SrMgScCd (P4mm, no. 99) by SevenNet-l3i5 (machine-learned potential) -> elastic constant C44 19.67 GPa, ν (Hill average) 0.319
YBiSSe2 (R3m, no. 160) by PET-OMat-S+D3(BJ) (machine-learned potential) -> elastic constant C44 13.93 GPa
In2TeSe (P3m1) by SevenNet-0+D3(BJ) (machine-learned potential) -> elastic constant C44 2.53 GPa, ν (Hill average) 0.380
Ga2Al2Sb3As (P3m1) by PET-MAD-S 1.6 (machine-learned potential) -> elastic constant C44 26.65 GPa, highest Γ-point phonon frequency of the simulation cell 339.4 cm^-1
In3GaSe2S2 (P3m1, no. 156) by SevenNet-0+D3(BJ) (machine-learned potential) -> elastic constant C44 7.35 GPa
InGaAlP3 (P3m1) by PET-OMAD-S+D3(BJ) (machine-learned potential) -> elastic constant C44 31.44 GPa
Li2Zn2PAs (R3m) by PET-OMat-S (machine-learned potential) -> elastic constant C44 48.07 GPa, ν (Hill average) 0.171, longitudinal acoustic velocity (polycrystalline average) 5.513 km/s, aggregate shear-wave velocity V_S 3.475 km/s, Debye temperature from elastic wave velocities 444.5 K
MgScGaO4 (R3m) by SevenNet-0 (machine-learned potential) -> elastic constant C44 64.79 GPa, ν (Hill average) 0.321, longitudinal acoustic velocity (polycrystalline average) 7.437 km/s, aggregate shear-wave velocity V_S 3.817 km/s, Debye temperature from elastic wave velocities 562.4 K
Co3PtPd8Ni4 (R3m) by MACE-MPA-0 (machine-learned potential) -> elastic constant C44 60.23 GPa, highest Γ-point phonon frequency of the simulation cell 260.1 cm^-1
Ru2GaAl (P4/mmm) by PET-OMAD-S (machine-learned potential) -> elastic constant C44 117.9 GPa, ν (Hill average) 0.301, longitudinal acoustic velocity (polycrystalline average) 5.966 km/s, aggregate shear-wave velocity V_S 3.184 km/s, Debye temperature from elastic wave velocities 447.5 K
Ge7Si3 (R3m) by MACE-MPA-0 (machine-learned potential) -> elastic constant C44 39.14 GPa
In2Ga4AlSb7 (R3m, no. 160) by PET-MAD-S 1.6 (machine-learned potential) -> elastic constant C44 21.65 GPa, ν (Hill average) 0.271, Vickers hardness H_V from an empirical formula 3.758 GPa
La2AgCuSi2 (P-6m2, no. 187) by MACE-MPA-0 (machine-learned potential) -> elastic constant C44 28.28 GPa
Mg3S2Te (P31m, no. 157) by PET-MAD-S 1.6 (machine-learned potential) -> elastic constant C44 15.49 GPa, highest Γ-point phonon frequency of the simulation cell 358.0 cm^-1
Rb3TaO8 (I-42m, no. 121) by LDA -> elastic constant C44 11.68 GPa, ν (Hill average) 0.316, longitudinal acoustic velocity (polycrystalline average) 3.642 km/s, aggregate shear-wave velocity V_S 1.890 km/s, Debye temperature from elastic wave velocities 253.7 K
Mn2Pt2SnSb (R3m, no. 160) by SevenNet-l3i5 (machine-learned potential) -> elastic constant C44 21.91 GPa